Formula  Case  Functional  Remark  Result
amorphous InZnO_x (In/Zn = 1/1)  In atom (bonded to 5 O at 2.10 to 2.21 Å), quenched sample no. 3, free of defects  LAK on r2SCAN geometries  such values missed their lab check, which had only other elements; a learned potential made the glass  quadrupole coupling C_Q of ¹¹⁵In -97 MHz
amorphous multicomponent oxide with In, Ga and Zn cations in a mole ratio of 10:1:1  In atom (bonded to 5 O at 2.04 to 2.39 Å), quenched sample no. 1, free of defects  r2SCAN  such values missed their lab check, which had only other elements; a learned potential made the glass; the sign means little, as η is near 1  quadrupole coupling C_Q of ¹¹⁵In -84 MHz; field-gradient asymmetry η 0.95
amorphous InGaZnO4 of low density (4.75 g/cm³)  In atom (bonded to 4 O; to 5 O without the defect; 2.27 Å from the defect) at an O vacancy (charge 0; the missing O was bonded to 3 In; nearest metals In at 1.8 Å, In at 1.9 Å, In at 2.3 Å, Ga at 3.2 Å and Zn at 3.6 Å)  r2SCAN  such values missed their lab check, which had only other elements; a learned potential made the glass  quadrupole coupling C_Q of ¹¹⁵In -338 MHz; field-gradient asymmetry η 0.87
amorphous multicomponent oxide with In, Ga and Zn cations in a mole ratio of 5:1:3  In atom (bonded to 5 O; 3.93 Å from the defect) at an O vacancy holding two H (charge 0; as two H on metals; the missing O was bonded to 3 In and 1 Zn; nearest metals In at 1.9 Å, In at 2.5 Å, In at 2.5 Å, Zn at 2.6 Å and In at 3.6 Å)  HSE06 on r2SCAN geometries  such values missed their lab check, which had only other elements; a learned potential made the glass  quadrupole coupling C_Q of ¹¹⁵In 170 MHz
amorphous multicomponent oxide with In, Ga and Zn cations in a mole ratio of 4:2:3  In atom (bonded to 5 O; 3.93 Å from the defect) at an O vacancy holding two H (charge +2; as one H on metal and a hydroxyl; the missing O was bonded to 1 In, 1 Ga and 2 Zn; nearest metals Ga at 1.8 Å, Zn at 2.1 Å, In at 2.5 Å, Zn at 2.9 Å and Zn at 3.5 Å)  LAK on r2SCAN geometries  such values missed their lab check, which had only other elements; a learned potential made the glass  quadrupole coupling C_Q of ¹¹⁵In 234 MHz
amorphous InGaO_x (In/Ga = 3/1)  In atom (bonded to 6 O at 2.08 to 2.53 Å), quenched sample no. 1, free of defects  LAK on r2SCAN geometries  such values missed their lab check, which had only other elements; a learned potential made the glass  quadrupole coupling C_Q of ¹¹⁵In 269 MHz
amorphous In-Ga-Zn oxide (In:Ga:Zn = 3:1:1)  In atom (bonded to 6 O at 2.14 to 2.37 Å), defect-free, quenched sample 3  LAK on r2SCAN geometries  such values missed their lab check, which had only other elements; a learned potential made the glass  quadrupole coupling C_Q of ¹¹⁵In -100 MHz
amorphous multicomponent oxide with In, Ga and Zn cations in a mole ratio of 5:1:6  In atom (bonded to 6 O at 2.13 to 2.26 Å), quenched sample no. 4, free of defects  r2SCAN  such values missed their lab check, which had only other elements; a learned potential made the glass  quadrupole coupling C_Q of ¹¹⁵In 176 MHz; field-gradient asymmetry η 0.48
amorphous In-Ga-Zn oxide (In:Ga:Zn = 1:2:1)  In atom (bonded to 5 O at 2.06 to 2.26 Å), defect-free, quenched sample 2  LAK on r2SCAN geometries  such values missed their lab check, which had only other elements; a learned potential made the glass  quadrupole coupling C_Q of ¹¹⁵In -217 MHz
amorphous InZnO_x (In/Zn = 5/1)  In atom (bonded to 4 O; to 6 O without the defect; 2.79 Å from the defect) at an O vacancy holding one H (charge +1; as H on metal; the missing O was bonded to 3 In and 1 Zn; nearest metals In at 2.0 Å, Zn at 2.5 Å, In at 2.6 Å, In at 2.8 Å and In at 3.0 Å)  HSE06 on r2SCAN geometries  such values missed their lab check, which had only other elements; a learned potential made the glass  quadrupole coupling C_Q of ¹¹⁵In 382 MHz
amorphous InGaO_x (In/Ga = 1/1)  In atom (with a share of the trapped electrons; neighbours O at 2.16, 2.18, 2.23 and 2.32 Å; nearest metal In at 2.94 Å; 2.05 Å from the defect) at an O vacancy (charge 0; the missing O was bonded to 4 In; nearest metals In at 1.7 Å, In at 2.1 Å, In at 2.5 Å, In at 2.6 Å and Ga at 3.8 Å)  LAK on r2SCAN geometries  such values missed their lab check, which had only other elements; a learned potential made the glass; includes a lasting rearrangement of the glass  quadrupole coupling C_Q of ¹¹⁵In 330 MHz; field-gradient asymmetry η 0.29
amorphous InZnO_x (In/Zn = 1/3)  In atom (bonded to 6 O at 2.13 to 2.38 Å), quenched sample no. 2, free of defects  HSE06 on r2SCAN geometries  such values missed their lab check, which had only other elements; a learned potential made the glass  quadrupole coupling C_Q of ¹¹⁵In 129 MHz
amorphous In-Ga-Zn oxide (In:Ga:Zn = 1:4:1)  In atom (bonded to 5 O at 2.03 to 2.52 Å), defect-free, quenched sample 1  r2SCAN with semicore states  such values missed their lab check, which had only other elements; a learned potential made the glass  quadrupole coupling C_Q of ¹¹⁵In -258 MHz
amorphous InGaO_x (In/Ga = 1/5)  In atom (bonded to 6 O and 1 H; to 6 O without the defect; 2.29 Å from the defect) at interstitial H (charge -1; as H on metal; nearest metals Ga at 1.7 Å, In at 2.3 Å, Ga at 2.5 Å, In at 2.8 Å and In at 3.1 Å)  r2SCAN  such values missed their lab check, which had only other elements; a learned potential made the glass; usually not the lowest form at this charge  quadrupole coupling C_Q of ¹¹⁵In 186 MHz; field-gradient asymmetry η 0.72
amorphous InZnO_x (In/Zn = 1/2)  In atom (bonded to 6 O at 2.13 to 2.40 Å), quenched sample no. 1, free of defects  HSE06 on r2SCAN geometries  such values missed their lab check, which had only other elements; a learned potential made the glass; the sign means little, as η is near 1  quadrupole coupling C_Q of ¹¹⁵In -153 MHz
amorphous multicomponent oxide with In, Ga and Zn cations in a mole ratio of 2:3:1  In atom (bonded to 5 O at 2.09 to 2.21 Å), quenched sample no. 1, free of defects  r2SCAN with semicore states  such values missed their lab check, which had only other elements; a learned potential made the glass  quadrupole coupling C_Q of ¹¹⁵In 352 MHz
amorphous multicomponent oxide with In, Ga and Zn cations in a mole ratio of 2:2:1  In atom (bonded to 4 O at 2.02 to 2.12 Å), quenched sample no. 3, free of defects  LAK on r2SCAN geometries  such values missed their lab check, which had only other elements; a learned potential made the glass  quadrupole coupling C_Q of ¹¹⁵In 342 MHz
amorphous multicomponent oxide with In, Ga and Zn cations in a mole ratio of 2:1:2  In atom (bonded to 6 O; 2.88 Å from the defect) at interstitial H (charge -1; as a hydroxyl; nearest metals Ga at 2.3 Å, In at 2.4 Å, In at 2.6 Å, Zn at 2.7 Å and In at 2.9 Å)  LAK on r2SCAN geometries  such values missed their lab check, which had only other elements; a learned potential made the glass; metals trap two of the electrons, and in HSE06 such forms are almost never as stable as charge +1  quadrupole coupling C_Q of ¹¹⁵In 152 MHz
amorphous In-Ga-Zn oxide (In:Ga:Zn = 2:1:1)  In atom (bonded to 6 O at 2.11 to 2.44 Å) (the higher in coupling of 2 such), defect-free, quenched sample 4  HSE06 on r2SCAN geometries  such values missed their lab check, which had only other elements; a learned potential made the glass  quadrupole coupling C_Q of ¹¹⁵In 57 MHz
amorphous-phase In2O3  In atom (bonded to 6 O; 3.53 Å from the defect) at interstitial H (charge +1; as a hydroxyl; nearest metals In at 2.6 Å, In at 2.6 Å, In at 2.8 Å, In at 2.8 Å and In at 3.5 Å)  HSE06 on r2SCAN geometries  such values missed their lab check, which had only other elements; a learned potential made the glass  quadrupole coupling C_Q of ¹¹⁵In 154 MHz
amorphous multicomponent oxide with In, Ga and Zn cations in a mole ratio of 4:1:1  In atom (bonded to 5 O; 2.92 Å from the defect) at an O vacancy holding two H (charge +2; as one H on metal and a hydroxyl; the missing O was bonded to 3 In and 1 Ga; nearest metals In at 2.2 Å, In at 2.2 Å, In at 2.3 Å, Ga at 2.4 Å and In at 3.1 Å)  r2SCAN  such values missed their lab check, which had only other elements; a learned potential made the glass  quadrupole coupling C_Q of ¹¹⁵In -141 MHz; field-gradient asymmetry η 0.74